Calculated properties

| compound | space group | system | method | remark | specific surface energy [J m-2] | expt. |
|---|---|---|---|---|---|---|
| Ga2BAs3 | P3m1 | (11-20) surface, 5.8 Å film | PBE+D3(BJ) | doubtful: it includes the strain energy of another functional's geometry | 0.77 | - |
| Mn2PAs | Pmc21 | (010) surface, 17.7 Å film | PET-OMat-S (machine-learned potential) | - | 1.76 | - |
| B1 LaSb(001) surface | - | 16.4 Å film | PET-OMat-S (machine-learned potential) | - | 0.48 | - |
| Ir3Pt(0001) surface | No. 194 | 9.0 Å film | PET-MAD-S 1.6 (machine-learned potential) | - | 2.19 | - |
| LiSnSb | Cmc21 | (100) surface, 8.5 Å film | DFT (PBEsol) | - | 0.41 | - |
| IrPd2NiGe2(001) surface | No. 115 | 19.1 Å film | PET-OMat-S (machine-learned potential) | - | 1.08 | - |
| YNi2B2C(100) surface | No. 139 | 3.5 Å film | PET-OMat-S (machine-learned potential) | - | 1.99 | - |
| MnGe | P213 | (001) surface, 9.4 Å film | DFT (LDA) | doubtful: it includes the strain energy of another functional's geometry | 1.88 | - |
| high-temperature clinoenstatite (MgSiO3) | C2/c | (001) surface, 9.9 Å film | rigid-ion Morse (force field) | - | 1.55 | - |
| IrPdGe(100) surface | No. 129 | 3.8 Å film | DFT (PBEsol) | - | 1.67 | - |
| Sn2Si2Ge3C(010) surface | No. 8 | 9.7 Å film | DFT (r2SCAN) | doubtful: it includes the strain energy of another functional's geometry | 0.54 | - |
| LuZr | Cm | (010) surface, 8.2 Å film | DFT (PBEsol) | - | 1.48 | - |
| YInB2N4 | Cm | (010) surface, 7.2 Å film | PET-OMAD-S+D3(BJ) (machine-learned potential) | - | 0.64 | - |
| ordered InSe0.5S0.5(100) surface | No. 31 | 4.1 Å film | DFT (PBE) | - | 0.19 | - |
| LiBeAs | P4/nmm | (100) surface, 9.4 Å film | DFT (PBE) | - | 0.59 | - |
| C14 Laves phase TaCo2(10-10) surface | - | 8.3 Å film | EAM (force field) | - | 2.35 | - |
| FeNi6(100) surface | No. 12 | 4.1 Å film | DFT (PBE) | - | 2.17 | - |
| moncheite (PtTe2) | - | (10-10) surface plane, 7.0 Å film | r²SCAN+SOC | doubtful: it includes the strain energy of another functional's geometry | 0.40 | - |
| α-V2O5(010) surface | - | 11.6 Å film | PET-MAD-S 1.6 (machine-learned potential) | - | 0.73 | - |
| WIrO4 | P21/c | (001) surface, 10.4 Å film | DFT (PBEsol) | doubtful: it includes the strain energy of another functional's geometry | 1.08 | - |
| In4AlAs2Sb3(010) surface | No. 8 | 4.5 Å film | PBE+D3(BJ) | doubtful: it includes the strain energy of another functional's geometry | 0.55 | - |
| ZrTiO4 | Pmn21 | (100) surface, 5.8 Å film | optB88-vdW | doubtful: it includes the strain energy of another functional's geometry | 0.45 | - |
| CoNiSi4(101) surface | No. 123 | 9.3 Å film | DFT (LDA) | doubtful: it includes the strain energy of another functional's geometry | 1.63 | - |
| WGe2(001) surface | No. 139 | 4.1 Å film | DFT (PBE) | doubtful: it includes the strain energy of another functional's geometry | 1.37 | - |
| L12 NbCo3(111) surface | No. 221 | 8.3 Å film | vdW-DF-cx | doubtful: it includes the strain energy of another functional's geometry | 3.30 | - |
| Fe(111) surface | No. 225 | 9.8 Å film | CHGNet 0.3.0 (machine-learned potential) | - | 1.28 | Fe (phase not stated): mean surface energy 2.1 J/m² (generally measured just below melting point) |
| beta-ThCl4(110) surface | - | 14.9 Å film | MACE-MPA-0 (machine-learned potential) | - | 0.16 | - |
| fluorite-type AuIn2(110) surface | - | 6.9 Å film | PET-OMAD-S (machine-learned potential) | - | 0.69 | - |
| HInO2(100) surface | No. 31 | 16.7 Å film | DFT (PBE) | - | 1.10 | - |
| ordered In0.25Al0.75N(11-20) surface | No. 156 | 6.4 Å film | PET-OMat-S (machine-learned potential) | - | 1.64 | - |
| B2 RbBr(110) surface | - | 11.5 Å film | DFT (PBEsol) | - | 0.17 | - |
| chalcopyrite CuInSe2(110) surface | - | 10.2 Å film | PET-OMat-S (machine-learned potential) | - | 0.32 | - |